{"compound": "β-Si3N4(0001) with 6.0 NH2 and 6.0 NH per nm²", "system": "gain peak (mostly the C-H stretch of CH3 bonded to O) in the infrared difference spectrum (after less before, reacting groups only, field normal to the surface, 20 cm-1 line width) of the step N-H* + Hf(OMe)4 → N-Hf(OMe)3* + MeOH, 1.5 nm² cell", "method": "r2SCAN+rVV10", "remark": "such values missed their lab check in r2SCAN+rVV10; the product may have lower forms", "harmonic wavenumber [cm-1]": 2978}
{"compound": "α-alumina", "space_group": "R-3c", "system": "C_O, charge +1, spin 1/2, about C1 symmetry, nucleus: Al with 5 O at 1.81 to 2.06 Å, 2.41 Å from the atom with the most spin", "method": "HSE06", "remark": "this charge is never the stable one; the isotropic part lacks core polarization", "principal ²⁷Al hyperfine value (smallest in size) [MHz]": 4.88, "principal ²⁷Al hyperfine value (middle in size) [MHz]": 4.99, "principal ²⁷Al hyperfine value (largest in size) [MHz]": 20.4}
{"compound": "the gas-phase reaction Al(CH3CH(CH2)CH3)2F → AlH(CH3CH(CH2)CH3)F + CH3C(CH2)CH3", "method": "RPBE//PBE0-D3(BJ)", "remark": "the same calculation in ωB97M-V missed its lab check on main-group barriers", "activation enthalpy at 298 K (one step) [kJ/mol]": 101.6}
{"compound": "freestanding (001)-oriented HfO2 thin film 6 cation layers thick, cut from the ferroelectric orthorhombic Pca2_1 phase", "system": "P along c, 1 Cl⁻ added to the P+ surface and 1 H⁺ to the P− surface per 26 Å²", "method": "one-shot HSE06 on r2SCAN+rVV10 orbitals and geometries", "remark": "not checked against measurements; rough, as the bare film leaves this phase", "energy change from the bare film (per pair of charges put on the faces, taking up HCl, negative if favorable) [eV]": -0.679}
{"compound": "a free-standing (011) film of 8 cation layers cut from polar orthorhombic (Pca21) ZrO2", "system": "polar axis c, with 3 × (O replaced by 2 F) on each face per 38 Å² cell", "method": "r2SCAN+rVV10", "remark": "not checked against measurements; the k-mesh can miss a band edge", "electron affinity (from the bulk band edge, polarization's positive face) [eV]": 3.79, "electron affinity (from the bulk band edge, polarization's negative face) [eV]": 5.52}
{"compound": "α-AlF3(01-12) with one extra AlF3 formula unit", "system": "reaction Al(C2H5)3* → Al(C2H5)3(g) at the added Al atom (originally bonded to 5 F), lateral cell area of 1.92 nm²", "method": "r2SCAN+rVV10", "remark": "not checked against measurements; a state may be metastable", "desorption energy of the etch product [eV]": 2.32}
{"compound": "clean TiN(100) surface", "system": "reaction APTES → C9H22NO3Si* + H* (by C-H scission, with the H going to the surface's N; APTES = (3-aminopropyl)triethoxysilane), lateral cell area: 1.16 nm²", "method": "optB88-vdW//r2SCAN+rVV10", "remark": "r2SCAN+rVV10 missed its lab check on barriers; crowded by its periodic images", "activation barrier (from the adsorbed state) [eV]": 1.38, "transition-state energy (relative to the separated reactants) [eV]": -1.42}
{"compound": "wurtzite gallium nitride", "system": "H_i, ground-state structure at each charge state q", "method": "r2SCAN", "remark": "not checked against measurements", "relaxation volume (charge +1, Fermi level at the valence band top) [Å³]": 7.1, "relaxation volume (charge +1, Fermi level at the conduction band bottom) [Å³]": 12.8, "slope of the formation energy with tensile biaxial strain in the (001) plane (charge +1, Fermi level at the valence band top) [meV/%]": -121, "slope of the formation energy with tensile strain under uniaxial stress along [100] (charge +1, Fermi level at the valence band top) [meV/%]": -41}